Calculated properties

Task: estimate the r2SCAN result for SrFePtO6 in No. 149.
Answer: valence-band hole effective mass within the ab plane 4.2 m_e and hole effective mass along c 20 m_e

Task: estimate the r²SCAN+rVV10 result for Sb2S3 in C2/m.
Answer: hole eff. mass (38° from c) 0.55 m_e, hole effective mass along the b axis 1.0 m_e and effective mass of holes at 38° to the bc-plane normal 3.3 m_e